DFT results

compound  case  functional  remark  IIR per cell (in-plane, x + y) [km/mol]
(101) surface of α-cristobalite SiO2 with 4.9 Q³ silanols/nm²  band of the O-H stretch of hydrogen-bonded OH bonded to Hf and Si (one mode per cell) at the reacting site before the step O-HfCl3* + H2O2 → O-HfCl2(OOH)* + HCl (earlier: HfCl4 binds at O-H and loses Cl as HCl), A_cell = 1.6 nm²  PBEsol  not checked against measurements; rough, from few k-points  840